crystal	symmetry	case	functional	T$_{c}$ (anisotropic Eliashberg, r2SCAN, any SOC correction included) [K]
PrZrN$_{2}$	R$\bar{3}$m, rhombohedral	-	anisotropic Eliashberg theory in r2SCAN	3.6
PdGe$_{2}$	Pnnm, orthorhombic	-	anisotropic Eliashberg theory in r2SCAN	0.8
LaZn$_{5}$	P6/mmm, hexagonal	-	anisotropic Eliashberg theory in r2SCAN	1.5
ScCu$_{3}$Al$_{2}$	P6$_{3}$/mmc, hexagonal	-	anisotropic Eliashberg theory in r2SCAN	0.0
CaPdIn$_{4}$	Pmma, orthorhombic	spin-orbit: if heavy	anisotropic Eliashberg theory in r2SCAN	0.2
Mo$_{3}$B$_{2}$	P4/mbm, tetragonal	-	anisotropic Eliashberg theory in r2SCAN	6.7
hexagonal NbB$_{2}$	-	-	anisotropic Eliashberg theory in r2SCAN	13.1
D019 MgCd$_{3}$	P6$_{3}$/mmc, hexagonal	-	anisotropic Eliashberg theory in r2SCAN	0.0
InTi$_{3}$N$_{2}$	P6$_{3}$/mmc, hexagonal	-	anisotropic Eliashberg theory in r2SCAN	8.2
Ba2PdIn3	Cm	-	anisotropic Eliashberg theory in r2SCAN	0.0
Zr3AlN	Cmcm	-	anisotropic Eliashberg theory in r2SCAN	0.3
Sc3MgC4	Immm	spin-orbit: if heavy	anisotropic Eliashberg theory in r2SCAN	0.1
Sc$_{2}$ZrCo	Pnma, orthorhombic	-	anisotropic Eliashberg theory in r2SCAN	5.0
Y$_{2}$Mg$_{3}$Zn$_{3}$	R3m, rhombohedral	-	anisotropic Eliashberg theory in r2SCAN	0.0
CsCl-type YCd	-	-	anisotropic Eliashberg theory in r2SCAN	0.1
NiPdSi$_{2}$	Pmc2$_{1}$, orthorhombic	-	anisotropic Eliashberg theory in r2SCAN	0.1
NbNi$_{5}$Cu$_{2}$	I4/mmm, tetragonal	-	anisotropic Eliashberg theory in r2SCAN	0.0
CaRhAl	Pnma	spin-orbit: if heavy	anisotropic Eliashberg theory in r2SCAN	0.2
Sc$_{8}$GaS$_{4}$	I4/m, tetragonal	-	anisotropic Eliashberg theory in r2SCAN	0.0
Y$_{3}$In$_{5}$	Cmcm, orthorhombic	-	anisotropic Eliashberg theory in r2SCAN	0.1
Dy$_{2}$InGe$_{2}$	P4/mbm, tetragonal	-	anisotropic Eliashberg theory in r2SCAN	2.2
rock-salt InAs	Fm-3m	-	anisotropic Eliashberg theory in r2SCAN	9.2
Sc3SiSe2	Immm	spin-orbit: if heavy	anisotropic Eliashberg theory in r2SCAN	0.0
Sr3Ni4Cu2P6	Immm	-	anisotropic Eliashberg theory in r2SCAN	1.6